DFT results

Calculations on Ir(CH2CHCH2)3 + O3 + H2 thermal ALD of Ir on an Ir(211) substrate, reactants dosed in the order listed (doses: 10 Pa for 2 s then 100 Pa for 10 s then 100 Pa for 10 s, with 5 s purges) with a mean-field microkinetic model on optB88-vdW//rev-vdW-DF2 (worse than guessing on published processes) (remark: this model missed its lab check; every site acts as a step edge in the model; the precursor already loosens a ligand as it lands; the model has no sink for the precursor's carbon, so any that stays limits growth; self-limited growth; growth that counts as self-limited may still rise with the dose) yield a net growth per cycle (GPC) of Ir at 100 °C of 14 atoms/nm² and a net growth per cycle (GPC) of Ir at 300 °C of 27 atoms/nm².
With r²SCAN ΔSCF on r²SCAN+rVV10 geometries, we obtain for a C atom (in CH3; bonded to 3 H, and to 3 Co of the surface; one of 2 alike) of reacted InMe3 (split into CH3In (on Co) and 2 × CH3 (on Co)) on clean Co(0001) surface (coverage 1.19 per nm²) (remark: not checked against measurements; other products may be lower) a work-function-corrected C 1s BE shift (adsorbate-free surface Φ added) relative to C coordinated to 3 H and one In in trimethylindium (TMI) vapor of -0.47 eV, an initial-state part of the C 1s shift (relative to C bonded to 3 H and In in gaseous InMe3, after adding the adsorbate-free surface's work function) of 2.29 eV and a final-state (screening) part of the C 1s shift (relative to C bonded to 3 H and In in gaseous InMe3, after adding the adsorbate-free surface's work function) of -2.76 eV.
With r²SCAN on r²SCAN+rVV10 geometries, we obtain for a C atom (in C3NiO3; bonded to O and Ni, and to Ni of the surface) of reacted Ni(CO)4 (split into C3NiO3 (on Ni and Si) and CO (on Ni)) on clean (010) face of orthorhombic NiSi (Pnma, shortest axis b) (coverage 0.89 per nm²) (remark: the thin slab distorts; the surface is metastable, as it has a lower form; other products may be lower) an atoms-in-molecules (AIM) charge on C in the ground state of 0.89 e, a final-state Bader charge of C, including the core-hole charge of 0.21 e and an adsorbate Bader electron gain in the core-hole state (overstates charge transfer) of 1.06.
Calculations on a Zn atom (bonded to 4 O; 3.55 Å from the defect) at an O vacancy holding two H (charge +2; as one H on metal and a hydroxyl; the missing O was bonded to 3 In and 1 Zn; nearest metals Zn at 1.9 Å, In at 2.2 Å, In at 2.2 Å, In at 2.7 Å and Zn at 3.3 Å) in amorphous In-Zn oxide (In:Zn = 1:1) with LAK on r²SCAN geometries (remark: such values missed their lab check; a learned potential made the glass; the structure isn't a minimum in HSE06) yield a C_Q (e²qQ/h) of ⁶⁷Zn of 28.5 MHz.
Calculations on gaseous ZrO2⁻ (doublet, anion of: zirconium dioxide) with ωB97X-D3(BJ) yield a zero-point vibrational energy of 0.125 eV.
Calculations on MoF2 adsorbed on Si-terminated tetragonal MoSi2(112) with r²SCAN+rVV10//rev-vdW-DF2 (remark: the same calculation in rev-vdW-DF2 missed its lab check; the surface itself rearranges; some starts fell apart, so it may be short-lived) yield an E_form (ref. Mo(s), HF(g), H2(g)) of -0.78 eV.
Calculations on a Ga atom (bonded to 4 O at 1.80 to 1.86 Å) in amorphous InGaZnO4 of low density (4.75 g/cm³) (defect-free, quenched sample 6) with HSE06 on r²SCAN geometries (remark: such values missed their lab check; a learned potential made the glass) yield a gallium-71 quadrupolar coupling C_Q of 15.8 MHz.
Calculations on 1/2[1-10](111) slip in InAs [F-43m, #216] (in the glide set) with LDA on r²SCAN geometries (remark: not checked against measurements) yield a γus (normal relaxation only) of 2819 mJ/m².
Calculations on cerium-doped Hf0.5Zr0.5O2 in the polar Pca2_1 phase, Ce on 18.8% of cation sites (stress-free, one quasi-random Hf13Zr13Ce6O64 cell, uniform polarization reversal with oxygen crossing the cation planes, through Pbcm) with HSE06 on r²SCAN+rVV10 geometries yield a theoretical energy band gap (at the transition state) of 3.6 eV.
With scalar-relativistic LDA, we obtain for the isolated neutral Mg–Ru diatomic system (lowest electronic state found, head-on collision, by centre-of-mass energy) (remark: not checked against measurements) a r_min(E = 1000 eV) of 0.503 Å and a r_min(E = 3000 eV) of 0.3341 Å.
Calculations on one impact of a neutral 15 eV Ar atom on clean Ru(0001) surface (incident along the normal, aimed at a point 0.1 Å from the middle of the widest gap between the top atoms, on a line that passes 1.46 Å from Ru at the top and 1.58 Å from Ru at the top, slab at 0 K, depths below the host's highest atom, negative above it) with r²SCAN molecular dynamics (remark: one trajectory, not a mean) yield a ΔE_pot at 177.7 fs of 3.19 eV.
With r2SCAN meta-GGA, we obtain for an O atom (bonded to 3 Ga; 3.57 Å from the defect) at interstitial H (charge +1; as a hydroxyl; nearest metals Ga at 2.3 Å, Zn at 2.3 Å, Ga at 2.4 Å, Ga at 2.6 Å and Zn at 2.8 Å) in amorphous oxide of Ga and Zn in the atomic ratio 1:1 (remark: not checked against measurements; a learned potential made the glass; without the cell's charged background, about 0.2 eV higher per unit of positive charge; with the core hole its sign may differ) an O 1s XPS binding energy shift (initial-state approximation) referenced to the mean of all O sites in the defect-free film of 0.05 eV and a defect-induced initial-state shift in the O 1s binding energy of the same atom of 0.11 eV.
Calculations on amorphous gallium zinc oxide (5:1 Ga:Zn) with one O replaced by F (at an O site originally bonded to Ga at 1.83 Å, Ga at 1.86 Å, Ga at 1.93 Å) with DD-PBE0 (remark: a learned potential made the glass; not checked against measurements; one site in one model; the ion has left its site, so it's more like an interstitial near a neutral vacancy) yield an E_CBM - E(+/-) of 0.37 eV.
With transition-state theory on r²SCAN+rVV10, we obtain for the reaction CH3* → CH2* + H* (decomposition of an adsorbed fragment; the group's H moves to a surface Si atom that is two bonds from its site) at two neighbouring top atoms (Si-CH3 and bare Si) on otherwise H-covered 4H-SiC(0001) (0.98 nm² cell) (remark: this method missed its lab check on barriers) a log10 of the rate constant in s⁻¹ at 1100 °C of 8.4, a log10 of the rate constant in s⁻¹ at 1350 °C of 9.1 and a log10 of the rate constant in s⁻¹ at 1600 °C of 9.6.
With r²SCAN+rVV10//rev-vdW-DF2, we obtain for CH3C(CH)N* + O* → CH3C(C)N* + OH* on Mo(321) (remark: not checked against measurements) a reaction energy with each species adsorbed separately of 0.48 eV.
With r2SCAN meta-GGA, we obtain for the hcp Ru(0001) / Pnma Ru2Si(010) junction (listed from the bottom up, matched at 12:2 surface cells, strained by up to 2.6%, each crystal's close-packed rows turned from the last one's by 5°) (remark: this method missed its lab check; an idealized interface) a Wad of the Ru/Ru2Si interface with Ru below of 4.50 J/m².
Calculations on the gas-phase dissociative electron attachment e⁻ + BCl → B⁻ + Cl with r²SCAN-D4//ωB97X-D3(BJ) (remark: not checked against measurements) yield a reaction threshold energy from thermochemistry at 0 K of 4.68 eV.
Calculations on single Na atom on Se-deficient freestanding monolayer 1H-WSe2, one Se atom removed from the top surface with RPBE on r²SCAN+rVV10 geometries (remark: not checked against measurements) yield a penetration barrier from above, relative to the landing site of 6.32 eV and an activation energy for passing through the sheet from below, starting from the landing site of 5.71 eV.
Calculations on the reaction Si-O + H2 → Si-H + H-O of one molecule with one Si-O bond in fluorinated silicate glass (SiOF) containing 7 at.% F (Si36F8O68 cell) (at one 1.62 Å bond picked as typical, with the attacked Si bonded to 4 O, and the leaving O to 2 Si at an angle of 150° to the bond) with r²SCAN+rVV10 (remark: this method missed its lab check on reaction energies; the glass is a bond-switching model) yield a ΔE_rxn (vs. free molecule + empty glass, negative = favourable) of 1.23 eV.
Calculations on Os on Si's site in α-quartz SiO2 [P3221] (in its lowest form at each charge) with HSE06 hybrid DFT (remark: the spin is unsure; not checked against measurements) yield a lowest eigenvalue of the elastic dipole tensor in charge state 0 (positive for lattice expansion) of -2.5 eV, an intermediate principal elastic dipole component, charge 0 (sign convention: positive = expansive) of 3.3 eV and a P1 in the 0 charge state (elastic dipole principal values ordered P1 ≥ P2 ≥ P3, positive for dilatation of the crystal) of 5.0 eV.
With LC-ωPBE-D3(BJ)/SMD//B3LYP-D4, we obtain for the aqueous cleavage of the Si-C bond of Si(OH)3-CH2SiH3 (a cluster model of SiC or SiCO) by water (helped by NH3) (3 further explicit waters, etchant at 1 mol/L, associative path) (remark: this method missed its lab check) a G_rel of the reactant complex (RC) at 25 °C, with the infinitely separated reactants set to zero of 14.7 kJ mol⁻¹, a ΔG‡(TS1) vs. separated reactants (Si–O formation + H transfer, 25 °C) of 65.4 kJ mol⁻¹, a Gibbs energy of the addition intermediate at 25 °C measured from the isolated reactants of 62.1 kJ mol⁻¹, a ΔG(isolated reactants → transition state 2) for Si–C cleavage accompanied by H transfer at 25 °C of 147.2 kJ mol⁻¹ and a product-complex free energy at 25 °C, referenced to the free reactants of -63.1 kJ mol⁻¹.
Calculations on P substituting for Al at the coincidence interface of Al3Sc(111) with Ru(0001) (one solute atom per 0.87 nm², matched at 3:13 surface cells, rotated by 16.1°, Ru strained by 2.7% and 2.7%) with DFT (PBEsol) (remark: the same calculation in r2SCAN missed its lab check; an idealized interface, with no sites tried inside the Ru; the conductor would break within itself first) yield a ΔW_sep per solute atom (Rice-Wang), solute on the Al3Sc fracture surface, negative for embrittlement of -0.38 eV.
With r²SCAN on HSE06 geometries, we obtain for the As_N defect in 2H-AlN (charge +3, spin 1/2, about C1 symmetry, nucleus: Al with 3 N at 1.82 to 1.85 Å and 1 As at 2.51 Å, 2.51 Å from the atom with the most spin) a quadrupole coupling constant CQ(²⁷Al) of 20.3 MHz and a net spin within the atom's Voronoi cell of 0.051 electrons.
Calculations on an adatom of F on free-standing monolayer h-BN with dielectric-dependent range-separated hybrid r²SCAN (remark: the conduction band edge is a weakly bound state; such values missed their lab check) yield an E_CBM - E(0/-) of 5.17 eV.